compound  symmetry  case  theory  result
Nb5Te4  I4/m  Se substituting for Te, 1 in 12  DFT-PBEsol  density of states within about 0.4 eV of the Fermi level 0.616 states/eV per atom
lanthanum bismuth selenide (La$_6$BiSe$_5$)  C2/m, no. 12  (010) surface plane, 13.0 Å film  DFT (LDA)  work function 2.70 eV
RuFeP4  P2/m  (110) surface, 9.7 Å film  DFT-PBEsol  surface energy 1.73 J/m²
BeHgZn2S4  R3m  -  DFT-r2SCAN  volume 19.7 Å³ per atom
Cu3Au-type Ni$_3$Sn  -  Be$_{Ni}$ center, 1 in 24  DFT-HSE06  substitution energy -0.19 eV
intermetallic TiNbWAl(110)  F$\bar{4}$3m, no. 216  4.5 Å film  DFT-r2SCAN  work function 4.16 eV
intermetallic Fe$_5$Rh  C2/m, no. 12  -  r2SCAN+rVV10  magnetic moment 2.46 μB per atom
In4 N3 P1  P3m1, no. 156  Sn$_{In}$ center (site 2 of 4), 1 in 16  DFT-r2SCAN  density of states within about 0.4 eV of the Fermi level 0.085 states/eV per atom